{"formula": "rhombohedral Ru₃WO₈", "sg": "R-3", "case": "ε_biax = +1.6% in the (0001) plane", "xc": "PET-OMAD-S (machine-learned potential)", "E_strain [meV/atom]": 7.669, "mean in-plane normal stress in the tension-positive convention [GPa]": 7.698}
{"formula": "tetragonal ordered Sc₀.₅In₀.₂₅Ga₀.₂₅N", "sg": "I4/mmm", "case": "ε_biax = +1.5% in the (001) plane", "xc": "DFT (PBE)", "E_strain [meV/atom]": 4.624, "mean in-plane normal stress in the tension-positive convention [GPa]": 4.354}
{"formula": "Cd3ZnSSe3", "sg": "Pm", "case": "+0.8% biaxial strain in the (001) plane", "xc": "DFT (PBE)", "E_strain [meV/atom]": 0.646, "mean in-plane normal stress in the tension-positive convention [GPa]": 0.602}
{"formula": "hexagonal Hf₃Ta₂WN₆", "sg": "P-6", "case": "+2.4% [1-100] uniaxial strain", "xc": "MACE-MPA-0 (machine-learned potential)", "E_strain [meV/atom]": 3.452, "uniaxial stress (+ tensile, − compressive) [GPa]": 3.934}
{"formula": "rhombohedral ordered In₀.₄Ga₀.₄Al₀.₂N", "sg": "R3m", "case": "+2% [11-20] uniaxial strain", "xc": "DFT-LDA", "E_strain [meV/atom]": 3.842, "uniaxial stress (+ tensile, − compressive) [GPa]": 6.045}
{"formula": "1T-PdTe₂", "case": "ε_biax = +1.6% in the (0001) plane", "xc": "MACE-MPA-0 (machine-learned potential)", "E_strain [meV/atom]": 3.942, "mean in-plane normal stress in the tension-positive convention [GPa]": 1.538}
{"formula": "orthorhombic RuCo₃NiSi₁₀", "sg": "Imm2", "case": "ε_biax = +2% in the (001) plane", "xc": "r2SCAN meta-GGA", "remark": "doubtful", "E_strain [meV/atom]": 8.366}
{"formula": "β-quartz SiO₂", "case": "ε_biax = +0.8% in the (10-10) plane", "xc": "Tersoff (force field)", "E_strain [meV/atom]": 0.859, "mean in-plane normal stress in the tension-positive convention [GPa]": 1.208}
{"formula": "orthorhombic TiW₂", "sg": "Cmmm", "case": "ε_biax = +1.5% in the (001) plane", "xc": "MACE-MPA-0 (machine-learned potential)", "E_strain [meV/atom]": 7.978, "mean in-plane normal stress in the tension-positive convention [GPa]": 5.148}
{"formula": "monoclinic Sn₂PtS₃Se₃", "sg": "Cm", "case": "ε_biax = +0.8% in the (001) plane", "xc": "optB88-vdW", "E_strain [meV/atom]": 1.199, "mean in-plane normal stress in the tension-positive convention [GPa]": 1.005}
{"formula": "tetragonal Pb₄SnS₃Te₂", "sg": "I4mm", "case": "uniaxial strain ∥ [110]: +2%, transverse dimensions constant", "xc": "DFT-LDA", "E_strain [meV/atom]": 4.361, "uniaxial stress (+ tensile, − compressive) [GPa]": 2.459}
{"formula": "tetragonal MgScS₂I", "sg": "I-4m2", "case": "ε_biax = +1.5% in the (001) plane", "xc": "PET-MAD-S 1.6 (machine-learned potential)", "E_strain [meV/atom]": 1.720, "mean in-plane normal stress in the tension-positive convention [GPa]": 0.634}
{"formula": "tetragonal AgAuF₄", "sg": "I4/mcm", "case": "ε_biax = -1% in the (001) plane", "xc": "DFT (PBEsol)", "E_strain [meV/atom]": 0.807, "mean in-plane normal stress in the tension-positive convention [GPa]": -0.572}
{"formula": "orthorhombic ordered Ge₀.₂₅Si₀.₇₅", "sg": "Pmn2₁", "case": "ε_biax = +1.5% in the (010) plane", "xc": "SevenNet-l3i5 (machine-learned potential)", "E_strain [meV/atom]": 4.731, "mean in-plane normal stress in the tension-positive convention [GPa]": 2.352}
{"formula": "C49 TiSi2", "sg": "Cmcm", "case": "-2% uniaxial strain along [010]", "xc": "MACE-MPA-0 (machine-learned potential)", "E_strain [meV/atom]": 3.484, "uniaxial stress (+ tensile, − compressive) [GPa]": -3.927}
{"formula": "ReO3-type AlF₃", "case": "ε_biax = +1% in the (001) plane", "xc": "r2SCAN+D3(BJ)", "E_strain [meV/atom]": 2.385, "mean in-plane normal stress in the tension-positive convention [GPa]": 3.204}
{"formula": "monoclinic ordered In₀.₅Ga₀.₅N", "sg": "Cm", "case": "ε_biax = +2.4% in the (010) plane, all other strains zero", "xc": "PET-OMAD-S (machine-learned potential)", "E_strain [meV/atom]": 16.43, "mean in-plane normal stress in the tension-positive convention [GPa]": 7.819}
{"formula": "tetragonal ordered SnSe₀.₂₅Te₀.₇₅", "sg": "P4/mmm", "case": "ε_biax = -4.5% in the (001) plane", "xc": "PET-OMat-S (machine-learned potential)", "E_strain [meV/atom]": 51.71, "mean in-plane normal stress in the tension-positive convention [GPa]": -6.651}
{"formula": "rhombohedral Al₃NO₃", "sg": "R-3m", "case": "-1% [0001] uniaxial strain", "xc": "DFT (PBE)", "E_strain [meV/atom]": 1.303, "uniaxial stress (+ tensile, − compressive) [GPa]": -4.475}
{"formula": "HfSn3O8", "sg": "C222", "case": "-2.25% biaxial strain in the (001) plane", "xc": "r2SCAN meta-GGA", "E_strain [meV/atom]": 8.722, "mean in-plane normal stress in the tension-positive convention [GPa]": -4.352}
{"formula": "chalcopyrite AgGaSe₂", "case": "uniaxial strain ∥ [100]: +1.6%, transverse dimensions constant", "xc": "PET-OMat-S (machine-learned potential)", "E_strain [meV/atom]": 1.371, "uniaxial stress (+ tensile, − compressive) [GPa]": 1.053}
{"formula": "trigonal Zn₃In₂S₆", "sg": "P3m1", "case": "ε_biax = +3.6% in the (0001) plane", "xc": "PBE+D3", "E_strain [meV/atom]": 17.64, "mean in-plane normal stress in the tension-positive convention [GPa]": 3.293}
{"formula": "monoclinic ordered AlP₀.₈₇₅As₀.₁₂₅", "sg": "Cm", "case": "ε_biax = +2% in the (010) plane", "xc": "DFT (PBEsol)", "E_strain [meV/atom]": 8.500, "mean in-plane normal stress in the tension-positive convention [GPa]": 3.174}
{"formula": "trigonal ordered Ga₀.₇₅Al₀.₂₅N", "sg": "P3m1", "case": "ε_biax = -2.4% in the (10-10) plane", "xc": "DFT (PBEsol)", "E_strain [meV/atom]": 16.28, "mean in-plane normal stress in the tension-positive convention [GPa]": -9.843}